[r2SCAN] ZrB2 (P6/mmm, #191), AlB2 prototype, fully relaxed shear in the (0001)[2-1-10] slip system (remark: past the first instability in r2SCAN): shortest interatomic distance d(Zr–B) at the highest stress for pairs that were neighbours before straining = 2.4 Å, maximum Zr–B bond length at peak stress (bonds as defined in the unstrained crystal) = 2.98 Å, minimum B–B distance at maximum stress among atoms that are neighbors in the unstrained crystal = 1.81 Å, length of the longest original B–B bond at the stress maximum = 1.82 Å